Calculated properties

Crystal	Symmetry	Case	observed	Theory	Remark	Result
Mg₄La₄CdAg₃In₄	P4̄3m, cubic	-	-	GGA-PBEsol	-	DOS within ~0.4 eV of EF 0.420 states/eV per atom
EuNi₅	P6/mmm, hexagonal	-	-	v2-sregTM	-	total magnetic moment per atom 1.4 μB/atom
MnAu5Al	P4/mmm	-	-	GGA-PBEsol	-	total magnetic moment per atom 0.0 μB/atom
Ni₅CuIn₄	P4/mmm, tetragonal	-	-	r²SCAN	-	DOS within ~0.2 eV of EF 0.470 states/eV per atom
Al₃GaS₄Te₂	Cm, monoclinic	-	-	HSE	-	calculated band-gap energy 0.8 eV
NbPt	Pm-3m	-	-	GAM	-	heat of formation -0.2 eV per atom
Rb₂Sn₂AsBi	P3m1, trigonal	-	-	TASK	-	average electron effective mass 0.28 mₑ
PuSb	P4/mmm	-	PuSb (Fm-3m): formation enthalpy = -150 kJ/mol (298 K)	GGA-PBEsol	-	heat of formation -0.8 eV per atom
SbCl₅	P2₁/c, monoclinic	at 4 GPa	-	vdW-DF3-opt2	-	average electron effective mass 2.02 mₑ
cubic Ag₃PO₄	-	-	-	sX-LDA	-	calculated direct band gap 1.998 eV; median energy of optical transitions 10.17 eV
Hf₂TiTe₆	C2/m, monoclinic	-	-	r²SCAN+D3(BJ)	-	heat of formation -0.9 eV per atom
Cu₂AlBS₄	Aem2, orthorhombic	-	-	HSE	-	threshold energy for strong absorption (10 per micrometer) 3.603 eV; optical reflectivity at a wavelength of 589 nm 19.69 %; optical constant n at 589 nm 2.595; k (589 nm) 0.001; optical constant n at 193 nm 2.546; k (193 nm) 1.148
Na₂ZnSiTe₄	I4̄, tetragonal	-	-	TASK	-	direction-averaged hole mass mh (harmonic mean) 0.552 mₑ
MgCd₂Hg₂Te₅	R3m, rhombohedral	-	-	GGA-PBEsol	-	heat of formation -0.4 eV per atom
PuIn₂	Fd3̄m, cubic	-	-	r²SCAN	doubtful: the average over energy may be far from the value at the Fermi level itself, and can even change the other way	DOS within ~0.2 eV of EF 1.540 states/eV per atom
SrBi2PbO6	R3	on the lattice of SrBi2TiO6	-	GGA-PBEsol	-	threshold energy for strong absorption (10 per micrometer) 2.097 eV; optical reflectivity at a wavelength of 589 nm 27.15 %; optical constant n at 589 nm 3.090; k (589 nm) 0.488; optical constant n at 193 nm 1.888; k (193 nm) 1.540
Y2Zr2O7	Fd-3m	+3.6% uniaxial strain along [001]	-	HSE	-	calculated direct band gap 4.435 eV; E_strained − E_unstrained 13.77 meV/atom; uniaxial tensile stress (negative in compression) 9.694 GPa
CdSn₂As₂	R3̄m, rhombohedral	-	-	LDA	doubtful: it includes the strain energy of another functional's geometry	heat of formation -0.1 eV per atom
Na₂AuCoO₄	Pm, monoclinic	-	-	r²SCANh	-	calculated band-gap energy 3.2 eV
SnPtS₄	P3m1, trigonal	under biaxial strain of -3% in the (0001) plane, other dimensions fixed	-	LDA	-	average electron effective mass 0.52 mₑ
Zr₃TiC₂In₂	P3m1, trigonal	-	-	GGA-PBEsol	-	volume per atom 17 Å³/atom
PbCd₂HgSe₄	Fmm2, orthorhombic	-	-	HSE	-	unit cell dimension a 8.958 Å; b-axis lattice constant 8.954 Å; length of lattice vector c 12.65 Å; volumetric mass density 6.209 g/cm^3; average nearest-neighbour interatomic distance 2.713 Å
Ge9C7	P3m1	-	-	LDA	-	DOS within ~0.4 eV of EF 0.242 states/eV per atom
MgZn₃Se₃Te	Amm2, orthorhombic	-	-	HSEsol	-	average electron effective mass 0.15 mₑ
HfNiGa	P-62m	-	-	HSE	-	DOS within ~0.2 eV of EF 0.184 states/eV per atom
CoSnH₆	R3̄, rhombohedral	-	-	GGA-PBEsol	-	DOS within ~0.2 eV of EF 0.150 states/eV per atom; C11 83.21 GPa; C12 30.88 GPa; C13 24.23 GPa; C33 137.7 GPa; C44 13.17 GPa
O1-NiO2	P-3m1	started as P-3m1	-	LDA	-	heat of formation -1.0 eV per atom
CrAl	Pm-3m	-	-	r²SCAN	-	bulk modulus B 108 GPa
FePt6Ni	P4/mmm	+4.5% biaxial strain in the (001) plane	-	GGA-PBEsol	-	total magnetic moment per atom 0.2 μB/atom
IrCo₄	C2/m, monoclinic	-	-	GGA-PBEsol	-	unit cell dimension a 8.321 Å; b-axis lattice constant 2.553 Å; length of lattice vector c 6.124 Å; volumetric mass density 12.71 g/cm^3; average nearest-neighbour interatomic distance 2.440 Å; β angle of the conventional unit cell 120.7 deg
Heusler VCo₂Ga	-	-	-	r²SCAN	-	ΘD (elastic) 522.2 K
Fe2CoAlC	P4/mmm	-	-	MACE-MPA-0 (machine-learned potential)	-	volume per atom 10 Å³/atom